DFT results

* reaction MoOCl4* + B* → MoOCl3* + BCl* on Mo(110) precovered with 23.2 B per nm², surface cell area 1.12 nm²: harmonic transition-state theory on r²SCAN+rVV10//rev-vdW-DF2 (remark: the same calculation in rev-vdW-DF2 missed its lab check on clean surfaces' barriers; the barrier may be too high, as the path starts above the reactants' lowest state; DFT didn't follow the whole path) log10 of the reverse rate constant in s⁻¹ at 300 °C, per site at unit coverages -12.3